Computed values

Compound	Space group	Method	Remark	Result
Ce₂Rb₃S₆Sn	No. 12	r2SCAN+rVV10	-	largest spin moment within a sphere 0.57 μB
CoSiF₆ (cobalt(II) hexafluorosilicate)	No. 148	r2SCAN+U	-	mean Bader charge (Co) 1.62 e; mean Bader charge (Si) 3.42 e; mean Bader charge (F) -0.84 e
CsCl-type LiAg	Pm-3m	r²SCAN	metallic, and in good metals electrons carry most of the heat	electronic thermal conductivity by Wiedemann Franz at 300 K 96 W/(m K); bulk over shear modulus 3.55; longitudinal sound speed 3.23 km/s; transverse sound speed 1.46 km/s; mean sound speed 1.65 km/s; Debye temperature 197 K; minimum lattice thermal conductivity 0.55 W/(m K)
B₆NbTa₄	No. 65	r²SCAN	-	width of hyperbolic range 0.00 eV; mean interband ε2 from 800 to 2500 nm 38
Ba₅Mn₅O₁₄	No. 40	r2SCAN+U	-	energy of formation -2.56 eV per atom
Mg₄NbPd₅	No. 123	r²SCAN	-	shear modulus 54.9 GPa; Young's modulus 143 GPa; Poisson ratio 0.30; density 7.63 g/cm³; hydrostatic bulk modulus 119 GPa; universal anisotropy index 0.76
CuGaMg₂	No. 11	r²SCAN	-	reflectance (450 nm) 72 %; reflectance (550 nm) 68 %; reflectance (633 nm) 69 %; reflectance (650 nm) 69 %
Co₃Cr₂Ir₃	No. 6	r²SCAN	-	volume 12.7 Å³ per atom
LiPb₂Se₄Y	No. 10	r2SCAN + SOC	-	valence spin splitting 0.00 meV; valence spin splitting coefficient α 0.00 eV Å; conduction spin splitting 0.00 meV; conduction spin splitting coefficient α 0.00 eV Å
Mn₂O₉Sr₃Ti	No. 164	r2SCAN+U	-	gap slope with pressure 30.4 meV/GPa; computed gap slope with log volume -5.73 eV; computed least direct gap slope with log volume -6.03 eV; log moment slope with log volume 0.47; hydrostatic bulk modulus 188 GPa
YAuO	P4/nmm	r²SCAN	-	energy of formation -2.44 eV per atom
C₂HoMo	No. 62	r²SCAN	-	colour CIELAB (L*) 75; colour CIELAB (a*) 2; colour CIELAB (b*) 1; colour CIELAB (C*) 3
Ag₂BiSbTe₄	No. 119	r2SCAN+rVV10	-	electrons per atom (filled shells, Ag 4d) 9.9; band centre from the Fermi level (filled shells, Ag 4d) -4.09 eV; electrons per atom (filled shells, Bi 6s) 1.9; band centre from the Fermi level (filled shells, Bi 6s) -11.23 eV; electrons per atom (filled shells, Bi 6p) 2.6; electrons per atom (filled shells, Sb 5s) 1.9
ScY₂	No. 8	r²SCAN	-	net moment 0.69 μB per atom
Pd₆SbSiSr₂	No. 12	r²SCAN	-	states at Fermi level with spin-orbit coupling 0.41 per eV per atom
Ba₂S₈Zr₃	No. 12	r2SCAN+rVV10 shifted to the HSE06 gap	-	computed onset above band gap 0.19 eV; onset of direct absorption at 10 per μm 2.78 eV; direct absorption at 589 nm 0.00 per μm; efficiency of an ideal solar cell 0.5 μm thick by direct absorption 10.3 %